First-principles data

formula & system & theory & remark & result \\
\hline
hydroxylated monoclinic ZrO2(-111), with 4.5 bridging OH per nm² & surface Zr atom (bonded to 6 O, and to F of the adsorbate; 1.5 Å below the adsorbate-free surface's top heavy atom; one of 2 alike) beside intact adsorbed SiF4, coverage 0.75 per nm² & PBEsol ΔSCF on r²SCAN+rVV10 geometries & its lab check passed, but had no case like this; a bond of the surface opens; less sure for a transition metal in a compound & XPS chemical shift of Zr 3d5/2 from the substrate component 0.20 eV \\
bare monoclinic HfO2(-111) & Zr atom (in C9H17N2Zr; bonded to 2 N and 5 C, and to 2 O of the surface) of the adsorbed product of the step ZrCp(NMe2)3 → Zr(C5H5)(NMe2)2* + NMe2*, coverage 0.76 per nm² & PBEsol ΔSCF on r²SCAN+rVV10 geometries & not checked against measurements; the product may have lower forms; less sure for a transition metal in a compound & Zr 3d5/2 core-level shift (CLS) vs. gas-phase CpZr(NMe2)3 Zr bonded to 3 N and 5 C 1.18 eV \\